Calculated properties

(0 0 1)-oriented Zr3NbBi surface (space group C2/m), 11.0 Å slab | r2SCAN+SOC | work function Φ 4.06 eV
(11-20)-oriented Pt2NiSi4 surface (space group R-3m), 9.4 Å slab | mBEEF | work function Φ 5.17 eV
(1 1 0)-oriented Fe3GaAl2 surface (space group P4/mmm), 8.1 Å slab | GGA-PBEsol | work function Φ 4.65 eV
(1 1 0)-oriented Ti3MoRh2 surface (space group P4/mmm), 4.4 Å slab | vdW-DF3-opt1 | work function Φ 4.53 eV
(1 1 0)-oriented Sc4PdGa3 surface (space group P4/mmm), 11.7 Å slab | HSE06 hybrid DFT (remark: doubtful: the k-mesh, or the interpolation on it, may be too coarse) | work function Φ 3.90 eV
(0 0 1)-oriented rocksalt ThC surface, 7.9 Å slab | r2SCAN meta-GGA | work function Φ 2.86 eV
HfTiNbSn (space group P4mm), (110) surface, 4.9 Å film | r2SCAN meta-GGA | work function Φ 4.55 eV
Pd4Cu3In2 (space group C2/m), (001) surface, 15.9 Å film | GGA-PBEsol | work function Φ 4.53 eV
(1 0 0)-oriented Y2Co2Zn surface (space group Immm), 4.0 Å slab | GGA-PBEsol | work function Φ 3.19 eV
Sr2NiCu, (10-10)-oriented film, thickness: approx. 7 Å, indexing: ordered cell | SCAN+rVV10 | work function Φ 2.94 eV
(10-10)-oriented Sc2HfB6 surface (space group P6/mmm), 4.7 Å slab | HSE12 (remark: doubtful) | work function Φ 4.20 eV
(0 1 0)-oriented Sc2IrCoGa4 surface (space group Amm2), 10.2 Å slab | GGA-PBEsol | work function Φ 4.41 eV
(1 0 0)-oriented URh2Ge2 surface (space group P4/nmm), 6.2 Å slab | HSE03 (remark: not the ground state; doubtful: the cell's symmetry or starting geometry may have kept it from a lower structure) | work function Φ 4.01 eV
BaYPd2Ga2 (space group P-3m1), (11-20) surface, 4.5 Å film | r2SCAN meta-GGA | work function Φ 3.33 eV
(0001)-oriented Au2CuZn4 surface (space group R-3m), 13.6 Å slab | BLYP | work function Φ 3.86 eV
(1 0 0)-oriented Mo2As3 surface (space group P21/m), 12.0 Å slab | TM | work function Φ 5.07 eV
(0 0 1)-oriented Mg5Pt6In surface (space group Immm), 18.8 Å slab | GGA-PBEsol | work function Φ 4.22 eV
(3 1 1)-oriented Sc3Ga surface (space group Pm-3m), 7.8 Å slab | GGA-PBEsol | work function Φ 3.39 eV
Mg2HfPt3 (space group P-3m1), (10-10) surface, 11.8 Å film | r2SCAN meta-GGA | work function Φ 3.79 eV
TaCo2NiSi5, (11-20)-oriented film, thickness: approx. 8 Å, indexing: ordered cell, substitution: Pt for outermost Co | GGA-PBEsol | work function Φ 4.73 eV
(11-20)-oriented Mg4IrPtIn2 surface (space group P-6m2), 6.9 Å slab | GGA-PBEsol | work function Φ 4.16 eV
(1 0 0)-oriented BaIrCu surface (space group C2/m), 21.2 Å slab | r2SCAN+SOC | work function Φ 2.39 eV
CaMgLa2 (space group P4/mmm), (110) surface, 8.5 Å film | r2SCAN meta-GGA | work function Φ 2.86 eV
(1 0 0)-oriented Y2Sc2AlN5 surface (space group C2/m), 9.4 Å slab | r2SCAN meta-GGA | work function Φ 2.84 eV
(1 1 0)-oriented V2Mo surface (space group I4/mmm), 10.6 Å slab | GGA-PBEsol | work function Φ 4.78 eV
(0 1 0)-oriented WAs2 surface (space group Cmc21), 11.7 Å slab | vdW-DF2 | work function Φ 5.07 eV
(0 1 0)-oriented LaRhSi2 surface (space group P21/m), 8.2 Å slab | r2SCAN meta-GGA | work function Φ 3.64 eV
(1 1 0)-oriented NbRhCuIn surface (space group F-43m), 8.9 Å slab | vdW-DF3-opt2 | work function Φ 4.55 eV
AgSeO3 (space group P21/m), nanosheet, layer count 2 | r2SCAN+rVV10 | work function Φ 5.95 eV
Mn2Fe5Co (space group R3m), (11-20) surface, 6.0 Å film | GGA-PBEsol (remark: doubtful) | work function Φ 4.16 eV
Ti2PSe2 (space group R-3m), nanosheet, 1 ML | rVV10 | work function Φ 5.44 eV
(11-20)-oriented SrMgPt2Si2 surface (space group P-3m1), 8.5 Å slab | TM | work function Φ 3.77 eV